ordered In₀.₂₅Ga₀.₇₅As₀.₇₅Sb₀.₂₅ (P3m1, no. 156) was studied in SOGGA (remark: without LO-TO splitting), where its highest phonon wavenumber at q = 0 (without LO–TO splitting) equals 258 cm-1.

Within PET-OMat-S (machine-learned potential), ScInGaNiO6 (R3) (remark: without LO-TO splitting) is found to have a highest phonon wavenumber at q = 0 (without LO–TO splitting) of 602 cm-1.

Within SevenNet-l3i5 (machine-learned potential), NbVNi₈ intermetallic (Pmmm, no. 47) (remark: without LO-TO splitting) is found to have a highest phonon wavenumber at q = 0 (without LO–TO splitting) of 264 cm-1.

TaNb₂Co₈Al intermetallic (R3m, no. 160) was studied in MACE-MPA-0 (machine-learned potential) (remark: without LO-TO splitting), where its highest phonon wavenumber at q = 0 (without LO–TO splitting) equals 335 cm-1.

Ag₄Ga intermetallic (I4̄2m, no. 121) was studied in PET-OMat-S (machine-learned potential) (remark: without LO-TO splitting), where its highest phonon wavenumber at q = 0 (without LO–TO splitting) equals 224 cm-1.

NbRuIrCu intermetallic (Pmmm, no. 47) was studied in PBEsol (remark: without LO-TO splitting), where its highest phonon wavenumber at q = 0 (without LO–TO splitting) equals 228 cm-1.

Ba6Bi3O2 (I4/mmm) was studied in PBEsol (remark: without LO-TO splitting), where its highest phonon wavenumber at q = 0 (without LO–TO splitting) equals 301 cm-1.

C₄H₄GaI₃N₂ (P1̄, no. 2) was studied in rVV10 (remark: without LO-TO splitting), where its highest phonon wavenumber at q = 0 (without LO–TO splitting) equals 3109 cm-1.

Within SevenNet-l3i5+D3(BJ) (machine-learned potential), TaNO₂F₆ (C2/m, no. 12) (remark: doubtful: it relaxed to a cell whose proportions differ from the given one's by over 8%; without LO-TO splitting) is found to have a highest phonon wavenumber at q = 0 (without LO–TO splitting) of 2455 cm-1.

C₃₁H₁₆Br₂N₉ (P1̄, no. 2) was studied in PET-OMAD-S+D3(BJ) (machine-learned potential) (remark: without LO-TO splitting), where its highest phonon wavenumber at q = 0 (without LO–TO splitting) equals 3150 cm-1.

ordered K₀.₅Na₂.₅As (Immm, no. 71) was studied in MACE-MPA-0 (machine-learned potential) (remark: without LO-TO splitting), where its highest phonon wavenumber at q = 0 (without LO–TO splitting) equals 241 cm-1.

Within PET-OMAD-S (machine-learned potential), ScAuSn₅ intermetallic (P4/mmm, no. 123) (remark: without LO-TO splitting) is found to have a highest phonon wavenumber at q = 0 (without LO–TO splitting) of 162 cm-1.